Formula  Theory  Shortest bond from adsorbate Ru to surface Ru [Å]  d(F_ads–Ru_surf), shortest [Å]  d(O_ads–Ru_surf), shortest [Å]  Length of the longest Ru-F bond within the adsorbed species [Å]  Ru-O bond length of the adsorbed species [Å]  O-H bond length of the adsorbed species [Å]
Ru(OH)F4 adsorbed on the Ru (0001) facet  rev-vdW-DF2  2.53  2.09  2.09  2.11  2.00  0.98